Calculated properties

SrEuO₂ (space group P2/m)
functional: HSE06
net magnetization: 1.8 μB per atom